Within RPBE on r²SCAN geometries, Au on Pt's site at the coherent twin boundary on (111) in Pt in Fm-3m (remark: not checked against measurements) is found to have an E_seg at the site nearest the fault plane, negative for binding of -0.029 eV and a segregation energy at the lowest-energy site near the fault (negative = bound) of -0.028 eV.
Within r2SCAN meta-GGA, tantalum on a niobium site at a coherent twin boundary (CTB) on (112) in Nb in Im-3m (after a lateral shift from the ideal structure) (remark: not checked against measurements) is found to have an E_seg at the site nearest the fault plane, negative for binding of -0.027 eV.
Within PBEsol on r²SCAN geometries, V substituting for Mo at the unstable stacking fault for 1/2[1-11] slip on (110) in Mo in Im-3m (remark: not checked against measurements) is found to have an E_seg at the site nearest the fault plane, negative for binding of 0.083 eV and a segregation energy at the lowest-energy site near the fault (negative = bound) of 0.016 eV.
Within r2SCAN meta-GGA, Te_Ru at the unstable stacking fault along the 1/3[1-100] slip path on (0001) in Ru in P6_3/mmc (remark: not checked against measurements; the reference site may not be converged) is found to have an E_seg at the site nearest the fault plane, negative for binding of -0.870 eV and a Δγ per 1% of sites (dilute random solution estimate) of -40.8 mJ/m².
Br substituting for one Sc atom at a depth of 2.6 Å in Sc-terminated ScSi(010) (axes c < a < b, Br relaxes off the site) was studied in BEEF-vdW on rescaled rev-vdW-DF2 geometries (remark: the same calculation in rev-vdW-DF2 missed its lab check on pure metals; run without spin, though it may be magnetic; reference state: run without spin, though it may be magnetic; reference state: metastable, as a structure with a displaced host atom lies lower), where its E_seg (vs. equivalent site 4.8 Å deep, negative when this site is preferred) equals 0.04 eV.
Within RPBE on r²SCAN geometries, Cr substituting for Rh at an intrinsic stacking fault (ISF) on (111) in Rh in Fm-3m (remark: not checked against measurements) is found to have an E_seg at the site nearest the fault plane, negative for binding of -0.076 eV and a segregation energy at the lowest-energy site near the fault (negative = bound) of -0.074 eV.
Within HSE06 on r²SCAN geometries, B substituting for C at an intrinsic stacking fault (ISF) on (111) in CSi in F-43m (charge state -1) (remark: not checked against measurements) is found to have a dopant segregation energy at the site closest to the fault plane, taken from the side of the polar fault with the lower dopant energy, negative values meaning segregation is favored of 0.068 eV and a dopant segregation energy at the most favorable site near the fault, taken from the side of the polar fault with the lower dopant energy, negative values meaning segregation is favored of -0.036 eV.
Within r²SCAN (VASP), aluminum on an indium site at a coherent twin boundary (CTB) on (111) in InP in F-43m (ortho-twin, in the 0 charge state) (remark: not checked against measurements) is found to have an E_seg at the site nearest the fault plane, negative for binding of 0.016 eV and a segregation energy at the lowest-energy site near the fault (negative = bound) of -0.003 eV.
Ta_Ti in the outermost atomic layer of Ti(0001) was studied in BEEF-vdW on rescaled rev-vdW-DF2 geometries (remark: the same calculation in rev-vdW-DF2 missed its lab check on pure metals; magnetic, but relaxed without spin; reference state: magnetic, but relaxed without spin), where its E_seg (vs. equivalent site 4.5 Å deep, negative when this site is preferred) equals 0.15 eV.
Within RPBE on r²SCAN geometries, yttrium on a tantalum site at a coherent twin boundary (CTB) on (112) in Ta in Im-3m (after a lateral shift from the ideal structure) (remark: not checked against measurements; the reference site may not be converged) is found to have an E_seg at the site nearest the fault plane, negative for binding of -0.215 eV.
Within HSE06 on r²SCAN geometries (VASP), S substituting for P at an intrinsic stacking fault (ISF) on (111) in GaP in F-43m (charge state +1) (remark: not checked against measurements; uncertain by about 0.005 eV from the potential step across the fault) is found to have a dopant segregation energy at the site closest to the fault plane, taken from the side of the polar fault with the lower dopant energy, negative values meaning segregation is favored of -0.011 eV.
Within r2SCAN meta-GGA, Al_Ti at the unstable stacking fault along the 1/2[1-10] slip path on (110) in NTi in Fm-3m (remark: not checked against measurements) is found to have an E_seg at the site nearest the fault plane, negative for binding of -0.017 eV and a segregation energy at the lowest-energy site near the fault (negative = bound) of -0.077 eV.
Within r2SCAN meta-GGA, Os substituting for Cu at an intrinsic stacking fault (ISF) on (111) in Cu in Fm-3m (remark: not checked against measurements) is found to have an E_seg at the site nearest the fault plane, negative for binding of 0.044 eV and a segregation energy at the lowest-energy site near the fault (negative = bound) of -0.018 eV.
As on Te's site at the intrinsic stacking fault on (111) in CdTe in F-43m (charge -1) was studied in HSE06 on r²SCAN geometries (remark: not checked against measurements), where its dopant segregation energy at the site closest to the fault plane, taken from the side of the polar fault with the lower dopant energy, negative values meaning segregation is favored equals 0.023 eV and its dopant segregation energy at the most favorable site near the fault, taken from the side of the polar fault with the lower dopant energy, negative values meaning segregation is favored equals 0.007 eV.
Within PBEsol on r²SCAN geometries, Nb on W's site at the coherent twin boundary on (112) in W in Im-3m (remark: not checked against measurements) is found to have an E_seg at the site nearest the fault plane, negative for binding of 0.037 eV.
Within PBEsol on r²SCAN geometries, Ta on Al's site at the antiphase boundary on (110) in NiAl in Pm-3m (with a shift of 1/2[1-11], after sliding sideways from the ideal structure) (remark: not checked against measurements) is found to have an E_seg at the site nearest the fault plane, negative for binding of -0.175 eV.
Within PBEsol on r²SCAN geometries, Nb on Os's site at the I2 stacking fault on (0001) in Os in P63/mmc (remark: not checked against measurements) is found to have an E_seg at the site nearest the fault plane, negative for binding of -0.253 eV.
Gallium on an aluminum site at a coherent twin boundary (CTB) on (111) in Al in Fm-3m was studied in r²SCAN (VASP) (remark: not checked against measurements), where its E_seg at the site nearest the fault plane, negative for binding equals -0.036 eV.
The Li interstitial at an extrinsic (0001) SF in GaN in P6_3mc (charge state +1) was studied in r2SCAN meta-GGA (remark: not checked against measurements), where its ΔE_seg (most stable site in or adjacent to the polar fault vs. the side where the guest is lower in energy, < 0 if bound) equals -0.250 eV.
Within HSE06 on r²SCAN geometries (VASP), interstitial Au at the extrinsic stacking fault on (111) in Si in Fd-3m (charge +1) (remark: not checked against measurements) is found to have a segregation energy at the most favorable site in or next to the fault (negative if bound) of -0.124 eV.
Within HSE06 on r²SCAN geometries, Li interstitial at the (111) intrinsic stacking fault in SeZn in F-43m (charge state +1) (remark: not checked against measurements) is found to have a minimum segregation energy over sites in the planar fault, for the side of the polar fault on which the defect has the lower energy, negative if bound to the fault of 0.022 eV and a dopant segregation energy at the most favorable site near the fault, taken from the side of the polar fault with the lower dopant energy, negative values meaning segregation is favored of 0.007 eV.
Co on Zn's site at the inversion domain boundary of the type IDB* on (10-10) in ZnO in P63mc (charge 0) was studied in PBEsol on r²SCAN geometries (remark: not checked against measurements), where its E_seg at the site nearest the fault plane, negative for binding equals -0.021 eV.
Within r2SCAN meta-GGA, Se_Ag at the unstable stacking fault along the 1/6[11-2] slip path on (111) in Ag in Fm-3m (remark: not checked against measurements) is found to have an E_seg at the site nearest the fault plane, negative for binding of -0.089 eV and a Δγ per 1% of sites (dilute random solution estimate) of -3.5 mJ/m².
Interstitial helium at an IDB*-type inversion domain boundary on the (10-10) plane of InN in P6_3mc (charge state 0) was studied in r2SCAN meta-GGA (remark: not checked against measurements), where its minimum segregation energy over the fault sites (E_seg < 0 when bound) equals -0.254 eV.
Bi substituting for N at an intrinsic stacking fault (ISF) on (111) in BN in F-43m (charge state 0) was studied in r2SCAN meta-GGA (remark: not checked against measurements), where its E_seg at the site nearest the fault plane, negative for binding equals -0.536 eV and its Δγ per 1% of sites (dilute random solution estimate) equals -9.1 mJ/m².
Within PBEsol on r²SCAN geometries, interstitial He at the coherent twin boundary on (111) in GaSb in F-43m (a rotation twin, charge 0) (remark: not checked against measurements) is found to have a minimum segregation energy over the fault sites (E_seg < 0 when bound) of -0.124 eV.
Hf on Al's site at the coherent twin boundary on (111) in Al3Sc in Pm-3m was studied in PBEsol on r²SCAN geometries (remark: not checked against measurements), where its E_seg at the site nearest the fault plane, negative for binding equals 0.028 eV and its segregation energy at the lowest-energy site near the fault (negative = bound) equals -0.092 eV.
Within PBEsol on rescaled r²SCAN geometries (VASP), As substituting for Ge at an intrinsic stacking fault (ISF) on (111) in Ge in Fd-3m (defect charge 0, associated charge carrier included, high-doping limit) (remark: not checked against measurements) is found to have an E_seg at the site nearest the fault plane, negative for binding of -0.033 eV.
Br substituting for one Nb atom at a depth of 3.3 Å in Si-terminated NbSi2(10-12) (Br shifts off the site during geometry optimization) was studied in BEEF-vdW on rescaled rev-vdW-DF2 geometries (remark: the same calculation in rev-vdW-DF2 missed its lab check on pure metals; a host atom moved far off its site; metastable, as a structure with a displaced host atom lies over 1 eV lower; reference state: a host atom moved far off its site), where its E_seg (vs. equivalent site 4.1 Å deep, negative when this site is preferred) equals -0.43 eV.
Within r²SCAN+rVV10 on rescaled rev-vdW-DF2 geometries, the Ge_Si defect 0.6 Å beneath the Ni-terminated (100) surface of δ-Ni2Si (b < a < c setting) (remark: the same calculation in rev-vdW-DF2 missed its lab check on pure metals) is found to have an E_seg (vs. equivalent site 3.5 Å deep, negative when this site is preferred) of -0.56 eV.
Within r²SCAN+rVV10 on rescaled rev-vdW-DF2 geometries, one F atom filling a single Co vacancy 3.0 Å beneath the Co/Si-terminated (100) facet of CoSi (F shifts off the site during geometry optimization) (remark: the same calculation in rev-vdW-DF2 missed its lab check on pure metals; the slab may have a lower magnetic state) is found to have an E_seg (vs. equivalent site 4.3 Å deep, negative when this site is preferred) of -0.71 eV.
Within r2SCAN meta-GGA, gallium on a carbon site at a coherent twin boundary (CTB) on (111) in C in Fd-3m (charge state -1) (remark: not checked against measurements) is found to have an E_seg at the site nearest the fault plane, negative for binding of -0.350 eV.